DFT results

SevenNet-0 (machine-learned potential) run on rhombohedral Y2NO (space group R-3m), chlorine atom occupying a nitrogen lattice site, 1 in 7 finished: ΔE_sub = 2.15 eV
r2SCAN+rVV10 run on tetragonal La2MoO6 (space group I41/acd), phosphorus atom occupying an oxygen lattice site (4-fold site), 1 in 24 finished: ΔE_sub = 8.06 eV